Task: estimate the r2SCAN result for CaY2Te4 (space group P2/m).
Answer: lattice contribution to the thermal conductivity at 300 K, maximized over direction (Boltzmann equation, r2SCAN functional) 4.18 W/m-K

Task: estimate the r2SCAN result for SnMg₂SiN₄ (space group I-42m).
Answer: lattice contribution to the thermal conductivity at 300 K, maximized over direction (Boltzmann equation, r2SCAN functional) 53.05 W/m-K

Task: estimate the r2SCAN result for Sm4PdO7 (space group P-1).
Answer: lattice contribution to the thermal conductivity at 300 K, maximized over direction (Boltzmann equation, r2SCAN functional) 4.46 W/m-K

Q: What does r2SCAN give for Mg4ZnO5 (space group C2/m)?
A: The lattice contribution to the thermal conductivity at 300 K, maximized over direction (Boltzmann equation, r2SCAN functional) is 21.11 W/m-K.

Q: What does r2SCAN give for Li2Cd2O3 (space group R-3m) (temperature: 300)?
A: The lattice contribution to the thermal conductivity at 300 K, maximized over direction (Boltzmann equation, r2SCAN functional) is 5.81 W/m-K, the direction-averaged phonon thermal conductivity of the isotopically pure crystal at 300 K from the Boltzmann transport equation with r2SCAN is 5.35 W/m-K, the four-phonon (4ph) share of scattering among the phonons responsible for heat transport at 300 K from the Peierls–Boltzmann equation in r2SCAN is 6.8 %, the Λ at κ_cum/κ_L = 0.5 (r2SCAN phonon BTE, 300 K) is 28.5 nm, the lattice contribution to the thermal conductivity along a at 300 K (Boltzmann transport, r2SCAN functional) is 5.81 W/m-K and the κ_lat,b (300 K, BTE, r2SCAN) is 5.81 W/m-K.

Q: What does r2SCAN give for SnSi2O6 (space group C2/c)?
A: The lattice contribution to the thermal conductivity at 300 K, maximized over direction (Boltzmann equation, r2SCAN functional) is 16.31 W/m-K and the κ_L(isotopically pure)/κ_L(natural) − 1 (r2SCAN, 300 K) is 1.1 %.

Task: estimate the r2SCAN result for In₃LaN₄ (space group Cm).
Answer: lattice contribution to the thermal conductivity at 300 K, maximized over direction (Boltzmann equation, r2SCAN functional) 23.65 W/m-K

Q: What does r2SCAN give for wurtzite-derived zinc antimony nitride?
A: The lattice contribution to the thermal conductivity at 300 K, maximized over direction (Boltzmann equation, r2SCAN functional) is 42.48 W/m-K and the κ_L(isotopically pure)/κ_L(natural) − 1 (r2SCAN, 300 K) is 5.3 %.

Task: estimate the r2SCAN result for SnAl₄O₈ (space group C2/m).
Answer: lattice contribution to the thermal conductivity at 300 K, maximized over direction (Boltzmann equation, r2SCAN functional) 30.85 W/m-K

Task: estimate the r2SCAN result for Ga₅CuS₈ (space group C2).
Answer: lattice contribution to the thermal conductivity at 300 K, maximized over direction (Boltzmann equation, r2SCAN functional) 12.31 W/m-K

Task: estimate the r2SCAN result for MgZn3Te4 (space group I-42m).
Answer: lattice contribution to the thermal conductivity at 300 K, maximized over direction (Boltzmann equation, r2SCAN functional) 12.70 W/m-K

Q: What does r2SCAN give for Ga₂BiS₄ (space group P4/nnc)?
A: The lattice contribution to the thermal conductivity at 300 K, maximized over direction (Boltzmann equation, r2SCAN functional) is 7.33 W/m-K.

Task: estimate the r2SCAN+rVV10 result for OsSbTe (space group P2₁/c).
Answer: lattice contribution to the thermal conductivity at 300 K, maximized over direction (Boltzmann equation, r2SCAN functional) 23.69 W/m-K

Q: What does r2SCAN+rVV10 give for rock salt burnt lime?
A: The lattice contribution to the thermal conductivity at 300 K, maximized over direction (Boltzmann equation, r2SCAN functional) is 31.83 W/m-K.

Task: estimate the r2SCAN+rVV10 result for magnesium germanium diarsenide (MgGeAs₂) (space group I-42d).
Answer: lattice contribution to the thermal conductivity at 300 K, maximized over direction (Boltzmann equation, r2SCAN functional) 15.89 W/m-K

Task: estimate the r2SCAN result for AgLuSe₂ (space group P2₁2₁2₁).
Answer: lattice contribution to the thermal conductivity at 300 K, maximized over direction (Boltzmann equation, r2SCAN functional) 0.87 W/m-K